Q: What does transition-state theory on optB88-vdW//r²SCAN+rVV10 give for the reaction N-H* + SiH3(NSi2H6) → N-SiH2(NSi2H6)* + H2 on amorphous Si3N4 with 4.3 NH2 and 4.3 NH per nm² (1.16 nm² cell, gas at 10 Pa) (remark: not checked against measurements; its edge-sharing tetrahedra may be unusually reactive; one patch of a glass that a learned potential made; the slab has a lower form; with estimated vibrations)?
A: The Arrhenius activation energy of desorption of the gaseous product (250 °C) is 0.02 eV and the log10 of the rate constant of desorption of the gaseous product in s⁻¹ (250 °C) is 12.4.

Task: estimate the transition-state theory on r²SCAN+rVV10 result for the reaction O-H* + Ta(NtBu)(NMe2)3 → O-Ta(NtBu)(NMe2)2* + HNMe2 (Ta(NtBu)(NMe2)3 = (tert-butylimido)tris(dimethylamido)tantalum) on amorphous SiO2 with a methylated surface, used as a model of SiOCH, having 2.8 Si-CH3 and 1.4 OH per square nanometer (cell footprint 1.45 nm², gas pressure set to 10 Pa) (remark: not checked against measurements; an upper limit; one patch of a glass that a learned potential made; the slab may have a lower form).
Answer: Arrhenius activation energy of desorption of the gaseous product (250 °C) 0.54 eV, log10 of the prefactor of desorption of the gaseous product in s⁻¹ (250 °C) 18.2 and log10 of the rate constant of desorption of the gaseous product in s⁻¹ (250 °C) 13.0

Q: What does transition-state theory on optB88-vdW//r²SCAN+rVV10 give for the reaction O-H* + SiMe3(NHSiMe3) → O-SiMe3* + SiMe3(NH2) (SiMe3(NHSiMe3) = hexamethyldisilazane) on amorphous HfO2 surface bearing 6.7 OH groups per nm² (cell footprint 1.19 nm², gas pressure set to 10 Pa) (remark: not checked against measurements; one patch of a glass that a learned potential made)?
A: The Arrhenius activation energy of desorption of the gaseous product (250 °C) is 0.91 eV and the log10 of the rate constant of desorption of the gaseous product in s⁻¹ (250 °C) is 10.2.

Q: What does transition-state theory on optB88-vdW//r²SCAN+rVV10 give for the reaction C3H9OSi* + H2 → C3H10OSi + H* at a full inhibitor layer of (dimethylamino)trimethylsilane (bound by SiMe3(NMe2) + H* → SiC3H9* + C2H7N; 3.0 per nm²) on hydroxylated monoclinic ZrO2 (-111) surface with a bridging OH density of 4.5 nm⁻² (cell footprint 1.33 nm², gas pressure set to 10 Pa) (remark: r2SCAN+rVV10 missed its lab check on layers' densities and losses)?
A: The Arrhenius activation energy of desorption of the gaseous product (250 °C) is 1.11 eV and the log10 of the rate constant of desorption of the gaseous product in s⁻¹ (250 °C) is 7.3.

Q: What does transition-state theory on r²SCAN+rVV10 give for the reaction O-H* + HfCp2Cl2 → O-Hf(C5H5)2Cl* + HCl (HfCp2Cl2 = dichlorobis(cyclopentadienyl)hafnium) on amorphous TiO2 surface bearing 4.1 OH groups per nm² (cell footprint 1.46 nm², gas pressure set to 10 Pa) (remark: not checked against measurements; one patch of a glass that a learned potential made)?
A: The Arrhenius activation energy of desorption of the gaseous product (250 °C) is 0.57 eV, the log10 of the prefactor of desorption of the gaseous product in s⁻¹ (250 °C) is 15.3 and the log10 of the rate constant of desorption of the gaseous product in s⁻¹ (250 °C) is 9.8.

Q: What does transition-state theory on rev-vdW-DF2//r²SCAN+rVV10 give for the reaction F* + SiMe3(NMe2) → NMe2* + SiMe3F (SiMe3(NMe2) = (dimethylamino)trimethylsilane) on a-Al2O3 surface covered with fluorine at 7.2 atoms/nm² (cell footprint 1.11 nm², gas pressure set to 10 Pa) (remark: not checked against measurements; one patch of a glass that a learned potential made; other bonds change too; the slab has a lower form)?
A: The Arrhenius activation energy of desorption of the gaseous product (250 °C) is 0.75 eV and the log10 of the rate constant of desorption of the gaseous product in s⁻¹ (250 °C) is 9.4.

Task: estimate the transition-state theory on rev-vdW-DF2//r²SCAN+rVV10 result for the reaction AcOH* → AcOH at a full inhibitor layer of acetic acid (bound by AcOH + OH* → C2H3O2* + H2O; 3.9 per nm²) on amorphous Ta2O5 surface bearing 4.7 OH groups per nm² (1.27 nm² periodic slab model) (remark: r2SCAN+rVV10 missed its lab check on layers' densities and losses; one patch of a glass that a learned potential made; the slab has a lower form; with estimated vibrations).
Answer: Arrhenius activation energy of desorption of the gaseous product (250 °C) 0.35 eV and log10 of the rate constant of desorption of the gaseous product in s⁻¹ (250 °C) 12.9

Task: estimate the transition-state theory on rev-vdW-DF2//r²SCAN+rVV10 result for the reaction O-H* + Si(nPr)(OMe)3 → O-Si(nPr)(OMe)2* + MeOH (Si(nPr)(OMe)3 = trimethoxy(propyl)silane) on TiN(111) + 1 ML O (next-layer N sites) + 1/3 ML H (on O) (cell footprint 0.93 nm², gas pressure set to 10 Pa) (remark: not checked against measurements).
Answer: Arrhenius activation energy of desorption of the gaseous product (250 °C) 0.46 eV and log10 of the rate constant of desorption of the gaseous product in s⁻¹ (250 °C) 11.1